H-terminated Si(001)-(2×1) with rebonded SB steps, reaction PH3(g) + H* → PH2* + H2(g) (exchange with a surface group; the two bonds swap partners) at a surface Si atom that is rebonded to a step, 4.73 nm² cell by HSE06-D3(BJ)//r2SCAN+rVV10 (remark: not checked against measurements) => E_ads of the unreacted molecule (negative = bound) -0.36 eV, reaction energy with both reactants and products at infinite separation -0.34 eV, reaction energy from separated reactants to adsorbed products, before desorption -0.42 eV, ΔE_des of the gaseous product 0.08 eV
α-cristobalite SiO2(101) with 4.9 single silanols per nm², etch step (*O)SiF3 + CH3F(g) → *OCH3 + SiF4(g) (CH3F breaking the last Si-O back bond; once the site has reacted with 2 HF), 1.63 nm² cell by HSE06-D3(BJ)//r2SCAN+rVV10 (remark: not checked against measurements) => adsorption energy ΔE_ads of the unreacted species (more negative = more strongly bound) -0.33 eV, E_rxn (non-interacting products minus non-interacting reactants) -0.13 eV, reaction energy from separated reactants to adsorbed products -0.20 eV, E_des of the gaseous product 0.07 eV
Si0.5Ge0.5(100)(2×1) with one H per dimer atom, etch step H2O2(g) → H2O (near the surface, with no covalent bond to it) + O (on its neighbour Ge and the site's own Si), with the surface's Ge-Si parted (the first reaction of H2O2 near the Si-Ge dimer bond of (*Ge)2(*GeH)SiH), at a site where one Si atom starts bonded to H at 1.49, Ge at 2.38, Ge at 2.39, Ge at 2.44 Å, 1.22 nm² cell by rev-vdW-DF2//r2SCAN+rVV10 (remark: not checked against measurements; one random arrangement of the alloy) => adsorption energy E_ads prior to reaction, with negative values for exothermic adsorption -0.22 eV, energy of reaction, separated reactants to product -3.95 eV